DFT results

reaction HiPr-amd* → iPr-amd* + H* on Al/Ni-terminated NiAl(110), HiPr-amd: N,N'-diisopropylacetamidine, iPr-amd: N,N'-diisopropylacetamidinate by RPBE//rev-vdW-DF2 (remark: not checked against measurements) -> reaction energy at infinite separation of the adsorbed species 0.30 eV
clean (0001) surface of ruthenium, reaction [C3H7O]* + Ru(EtCp)2 → EtCp* + [C3H7O]Ru(EtCp) (Ru(EtCp)2 = bis(ethylcyclopentadienyl)ruthenium) at a full inhibitor layer of isopropanol (bound by iPrOH → C3H7O* + ½ H2; 3.8 per nm²), simulation cell cross-section 1.57 nm² by rev-vdW-DF2//r²SCAN+rVV10 (remark: not checked against measurements; the separated products may be too high) -> ΔE_rxn (separated reactants → separated products) 1.89 eV
the reaction RhCl3* + Zn* → RhCl2* + ZnCl* on Rh(111) by r²SCAN+rVV10//rev-vdW-DF2 (remark: this method puts whole depositions too far uphill; the slab's lower magnetic state isn't used) -> reaction energy at infinite separation of the adsorbed species -0.19 eV
reaction Ni(CH2CHCH2)(Cp)* + H* → Ni(CH2CHCH2)* + CpH* on Ni(111) by optB88-vdW//rev-vdW-DF2 (remark: this method puts whole depositions too far uphill) -> reaction energy at infinite separation of the adsorbed species -0.97 eV
AlH2Cl(ads) → AlHCl(ads) + H(ads) on Al-terminated θ-phase CuAl2(001) by RPBE//rev-vdW-DF2 (remark: this method puts whole depositions too far uphill) -> reaction energy at infinite separation of the adsorbed species 0.02 eV
reaction Al(C2H5)(MeCp)* → Al(MeCp)* + C2H5* on Al/Sc-terminated Al3Sc(111) by RPBE//rev-vdW-DF2 (remark: this method puts whole depositions too far uphill) -> reaction energy at infinite separation of the adsorbed species -0.41 eV
dissociation of C2H5* into C2H4* and H* on the Si-terminated TiSi(210) surface (lattice parameters b < c < a) by RPBE//rev-vdW-DF2 (remark: not checked against measurements) -> reaction energy at infinite separation of the adsorbed species 0.59 eV
reaction AlI3* + RhCl3* → AlClI3* + RhCl2* on the Al/Rh-terminated RhAl(110) surface by optB88-vdW//rev-vdW-DF2 (remark: this method puts whole depositions too far uphill) -> reaction energy at infinite separation of the adsorbed species -0.57 eV
hydroxylated (101) face of α-cristobalite (SiO2) bearing 4.9 Q³ silanols per nm², etch step (*O)3Zr(OH) + HF(g) → (*O)3ZrF + H2O(g) (HF replacing OH; Zr in place of the reacting Si atom), supercell cross-section 1.63 nm² by RPBE//r²SCAN+rVV10 (remark: not checked against measurements) -> ΔE (separated reactants → separated products) -0.69 eV, energy of reaction from infinitely separated reactants to surface-bound products prior to desorption -1.05 eV, energy required to desorb the volatile reaction product 0.36 eV
N2O(a) → NO(a) + N(a) on the Ir(111) facet by optB88-vdW//rev-vdW-DF2 (remark: not checked against measurements) -> reaction energy at infinite separation of the adsorbed species -1.24 eV
CHCCHCO(a) → CCCHCO(a) + H(a) on the Co(0001) facet by r²SCAN+rVV10//rev-vdW-DF2 (remark: not checked against measurements; its magnetic state may differ from rev-vdW-DF2's) -> reaction energy at infinite separation of the adsorbed species 0.40 eV
Ti(CH3CH(CH2)CH3)Cl3* → Ti(CH3C(CH2)CH3)Cl3* + H* on the Al-terminated Al3Ti(110) surface by RPBE//rev-vdW-DF2 (remark: this method puts whole depositions too far uphill) -> reaction energy at infinite separation of the adsorbed species 0.71 eV
the reaction CNH* → NH* + C* on Si-terminated NiSi2(111) by RPBE//rev-vdW-DF2 (remark: not checked against measurements) -> reaction energy at infinite separation of the adsorbed species 0.92 eV
SiH2CH3(a) → SiHCH3(a) + H(a) on the Cu(111) facet by optB88-vdW//rev-vdW-DF2 (remark: not checked against measurements) -> reaction energy at infinite separation of the adsorbed species 0.10 eV
a-SiCN:H with 39 at.% H (modeled as Si36N22C28H54), reaction Si-CH3 + HF → Si-F + CH4 of one molecule with one Si-CH3 bond, one bond chosen as representative, 1.86 Å long, coordination 3 N + 1 C at the attacked Si and 3 H + 1 Si at the leaving C, angles to the bond at that C 109°, 112°, 113° by r²SCAN+rVV10 (remark: this method missed its lab check on reaction energies; the glass is a bond-switching model) -> reaction energy (relative to the gas-phase molecule and pristine glass, by-product in the gas phase, negative if exothermic) -1.68 eV
the reaction Mo(NH)F4* → MoNF4* + H* on Mo/N-terminated β-Mo2N(001) by r²SCAN+rVV10//rev-vdW-DF2 (remark: this method puts whole depositions too far uphill) -> reaction energy at infinite separation of the adsorbed species 0.20 eV
amorphous HfO2 film surface with an areal OH density of 6.7/nm², reaction pyrrole → NC4H4* + H* (by N-H scission), simulation cell cross-section 1.19 nm² by rev-vdW-DF2//r²SCAN+rVV10 (remark: not checked against measurements; one patch of a glass that a learned potential made) -> adsorbed-product state energy with respect to the isolated reactants (with annealing of the surface) -0.45 eV
step TiF2* + H* → TiF* + HF* on the Al-terminated γ-TiAl(110) surface by RPBE//rev-vdW-DF2 (remark: this method puts whole depositions too far uphill; may include the slab's own magnetism) -> reaction energy at infinite separation of the adsorbed species 2.18 eV
Ta(NH3)Br4* → Ta(HBr)(NH2)Br3* on the N-terminated ε-TaN(10-11) surface by r²SCAN+rVV10//rev-vdW-DF2 (remark: this method puts whole depositions too far uphill) -> reaction energy at infinite separation of the adsorbed species 1.45 eV
clean (110) surface of molybdenum, reaction Ru(C6H6)(chd) → Ru(C6H6)* + chd* (Ru(C6H6)(chd) = (benzene)(1,3-cyclohexadiene)ruthenium), simulation cell cross-section 1.12 nm² by rev-vdW-DF2//r²SCAN+rVV10 (remark: not checked against measurements) -> final-state energy with products adsorbed, relative to reactants at infinite separation -4.65 eV
reaction CH3C(CH2)CH2* → tmm* + H* on Ru/Si-terminated CsCl-type RuSi(110), tmm: trimethylenemethane by r²SCAN+rVV10//rev-vdW-DF2 (remark: not checked against measurements) -> reaction energy at infinite separation of the adsorbed species 0.48 eV
amorphous Hf2Si2O5N2 network, reaction Hf-O + HF → Hf-F + H-O of one molecule with one Hf-O bond, at one 1.89 Å bond picked as typical, with the attacked Hf bonded to 3 O and 2 N, and the leaving O to 1 Si and 1 Hf at an angle of 157° to the bond by r²SCAN+rVV10 (remark: this method missed its lab check on reaction energies; a learned potential made the glass; the search is unsure in glasses with a metal; the attacked bond doesn't fully break) -> reaction energy relative to the gas-phase molecule and the pristine glass (negative = exothermic) -0.35 eV
breakdown of CH3NCH2CH already adsorbed on Ni/Si-terminated NiSi(111) into CH3N* and CH2CH* by optB88-vdW//rev-vdW-DF2 (remark: not checked against measurements) -> reaction energy at infinite separation of the adsorbed species -0.60 eV
the reaction WOF2* → WF2* + O* on Si-terminated tetragonal WSi2(112) by rev-vdW-DF2 (remark: this method puts whole depositions too far uphill; the surface itself rearranges) -> reaction energy at infinite separation of the adsorbed species -0.23 eV
bare C54-TiSi2(001), reaction Hf(OtBu)4 → C16H35HfO4* + H* (by C-H scission; Hf(OtBu)4 = tetrakis(tert-butoxo)hafnium), 1.57 nm² cell by optB88-vdW//r²SCAN+rVV10 (remark: not checked against measurements; the slab has a lower form) -> final-state energy with products adsorbed, relative to reactants at infinite separation -2.83 eV
dissociation of adsorbed Si2Cl6 into 2 adsorbed SiCl3 on the Si-terminated TaSi2(10-12) surface by r²SCAN+rVV10//rev-vdW-DF2 (remark: not checked against measurements) -> reaction energy at infinite separation of the adsorbed species -1.26 eV
the reaction SiClN(CH3)2* → SiN(CH3)2* + Cl* on Si-terminated CoSi2(111) by RPBE//rev-vdW-DF2 (remark: not checked against measurements) -> reaction energy at infinite separation of the adsorbed species -0.01 eV
clean (110) surface of tungsten, reaction Ru(chd)(CO)3 → Ru(chd)(CO)2* + CO* (Ru(chd)(CO)3 = tricarbonyl(1,3-cyclohexadiene)ruthenium), simulation cell cross-section 1.13 nm² by optB88-vdW//r²SCAN+rVV10 (remark: not checked against measurements) -> final-state energy with products adsorbed, relative to reactants at infinite separation -4.88 eV
amorphous Si2N2O substrate exposing 1.7 NH2, 3.4 OH and 3.4 NH sites per square nanometer, reaction N-H* + SiCl4 → N-SiCl3* + HCl, simulation cell cross-section 1.18 nm² by optB88-vdW//r²SCAN+rVV10 (remark: not checked against measurements; its edge-sharing tetrahedra may be unusually reactive; one patch of a glass that a learned potential made; the adsorbed by-product has given its proton to another atom; the slab has a lower form) -> final-state energy with products adsorbed, relative to reactants at infinite separation -1.01 eV, byproduct desorption energy, E_des 0.84 eV
amorphous Al2O3 film surface with an areal OH density of 7.2/nm², reaction SiHCl3 → SiHCl2* + Cl*, simulation cell cross-section 1.11 nm² by rev-vdW-DF2//r²SCAN+rVV10 (remark: not checked against measurements; a product has no bond to the surface, and might desorb; one patch of a glass that a learned potential made; other bonds change too; the slab has a lower form) -> final-state energy with products adsorbed, relative to reactants at infinite separation -0.87 eV
amorphous silicon oxycarbide with 9% C and no H (modelled as Si42C10O64), reaction Si-O + HF → Si-F + H-O of one molecule with one Si-O bond, at one 1.68 Å bond picked for a low product, with the attacked Si bonded to 3 O and 1 C, and the leaving O to 2 Si at an angle of 125° to the bond by r²SCAN+rVV10 (remark: this method missed its lab check on reaction energies; the glass is a bond-switching model) -> reaction energy relative to the gas-phase molecule and the pristine glass (negative = exothermic) -1.91 eV
elementary step CCC* → C2* + C* on CoAl(110) with mixed Al/Co termination by rev-vdW-DF2 (remark: not checked against measurements; the program warned about an electronic state) -> reaction energy at infinite separation of the adsorbed species 0.11 eV